Computed values

[HSE06 hybrid DFT] Tl₄IBr₃ (Im3̄m, No. 229): calculated band-gap energy = 2.26 eV
[r²SCAN+rVV10] K₂SnS₃ (Cmc2₁, No. 36): calculated band-gap energy = 1.81 eV
[r²SCAN+rVV10] Sr₂RuH₆ (Fm3̄m, No. 225): calculated band-gap energy = 2.54 eV
[r²SCAN+D4] GaPH₃I₃ (R3, No. 146): calculated band-gap energy = 2.64 eV
[r²SCAN+rVV10] Mg₅Sb₂Br₄ (C2, No. 5): calculated band-gap energy = 1.82 eV
[HSE06 hybrid DFT] AuI2Cl (C2/m): calculated band-gap energy = 0.49 eV
[r²SCAN+rVV10] Hg₃S₂F₂ (I2₁3, No. 199): calculated band-gap energy = 2.41 eV
[HSE06 hybrid DFT] ScSF (C2/m, No. 12): calculated band-gap energy = 2.63 eV
[HSE06 hybrid DFT] Sr2PdTiO6 (P63/mmc): calculated band-gap energy = 3.40 eV
[r2SCAN meta-GGA] Zr₈Ti₂Sb₇ (P312, No. 149): calculated band-gap energy = 0.00 eV
[HSE06 hybrid DFT] KCuO (Pnma): calculated band-gap energy = 2.64 eV
[r²SCAN+rVV10] CuAs (P6₃/mmc, No. 194): calculated band-gap energy = 0.00 eV
[HSE06 hybrid DFT] BaPbHf2S6 (Pmn21): calculated band-gap energy = 1.87 eV
[r²SCAN+rVV10] SCl₄ (Cmmm, No. 65): calculated band-gap energy = 0.60 eV
[r2SCAN meta-GGA] Ti2WGe2 (P4/mbm): calculated band-gap energy = 0.00 eV
[G0W0 with spin-orbit coupling] Ge₂As₂Te₅ (P3̄m1, No. 164): calculated band-gap energy = 0.43 eV